{"compound": "the reaction Rh(hfac)(CO)2* → Rh(CO)2* + hfac* on Rh(211) precovered with 5.6 CO per nm²", "system": "1.78 nm² cell, hfac: hexafluoroacetylacetonate", "method": "RPBE//rev-vdW-DF2", "remark": "the barrier may be too high, as the path starts above the reactants' lowest state; DFT didn't follow the whole path; the reactant is unbound in this method, so this means little", "activation energy (E_a) relative to the adsorbed reactant state [eV]": 1.19}
{"compound": "reaction MoHCp(CO)3* → MoH(cyclo[CCHCHCHCH])(CO)3* + H* on Mo(110) precovered with 9.1 CO per nm²", "system": "1.75 nm² cell", "method": "RPBE//rev-vdW-DF2", "remark": "the barrier may be too high, as the path starts above the reactants' lowest state; a lower path, on which other bonds change too, may exist", "activation energy (E_a) relative to the adsorbed reactant state [eV]": 3.20}
{"compound": "the reaction CHCCHCHCCH2C* → CHCCHCHC* + CH2C* on Ir(100)", "method": "r2SCAN+rVV10//rev-vdW-DF2", "remark": "the same calculation in rev-vdW-DF2 missed its lab check", "activation energy (E_a) relative to the adsorbed reactant state [eV]": 1.24}
{"compound": "scission of surface-bound CHC into surface-bound CH and a carbon adatom on the Al termination of NiAl(100)", "method": "RPBE//rev-vdW-DF2", "activation energy (E_a) relative to the adsorbed reactant state [eV]": 1.49}
{"compound": "reaction Co(acac)2* → Co(acac)* + acac* on Si-terminated CoSi2(111) precovered with 5.4 Cl per nm²", "system": "1.49 nm² cell, acac: acetylacetonate", "method": "r2SCAN+rVV10//rev-vdW-DF2", "remark": "the same calculation in rev-vdW-DF2 missed its lab check on clean surfaces' barriers; a lower path may have been missed; DFT didn't follow the whole path; may be bound too weakly, as this method favours another spin; the top lies below the separated reactants or products", "activation energy (E_a) relative to the adsorbed reactant state [eV]": -0.17, "transition-state energy referenced to the vapour-phase reactant [eV]": -2.02}
{"compound": "H transfer from adsorbed H2O to the surface, leaving adsorbed OH, on Ru(0001) already bearing 1.9 MeCp ligands per square nanometer", "system": "1.59 nm² cell", "method": "RPBE//rev-vdW-DF2", "activation energy (E_a) relative to the adsorbed reactant state [eV]": 0.75, "reverse activation barrier from the separately adsorbed products [eV]": 1.18}
{"compound": "surface decomposition of CH3CH2CHC* to CH3CHCHC* + H* on the Al termination of Ni2Al3(10-11)", "method": "r2SCAN+rVV10//rev-vdW-DF2", "remark": "the same calculation in rev-vdW-DF2 missed its lab check", "activation energy (E_a) relative to the adsorbed reactant state [eV]": 1.05}
{"compound": "SiH3Cl* → SiH2Cl* + H* on Si-terminated C54-TiSi2(111) with 15.4 F/nm² preadsorbed", "system": "1.36 nm² cell", "method": "rev-vdW-DF2", "remark": "this method missed its lab check on clean surfaces' barriers; the surface itself rearranges; the layer rearranges into a lower form than its reference; the layer has a lower arrangement that the search missed; the barrier may be too high, as the path starts above the reactants' lowest state; counts from the reactant's rearranged layer; the top may be too high, as its layer is in a higher form than the reactant's; may include a further rebuilding of the surface", "activation energy (E_a) relative to the adsorbed reactant state [eV]": 2.23}